Within rev-vdW-DF2, orthorhombic In2Te5 in No. 36 is found to have a ΔHf of -0.2 eV per atom. As measured, In2Te5 (phase not stated) has a formation enthalpy of -175.3 kJ/mol (298.15 K).

Within HISS, a 2D sheet of monoclinic Mo3S2Se4 in No. 8 (number of layers: 1) (remark: doubtful) is found to have an ionisation energy of 5.9 eV.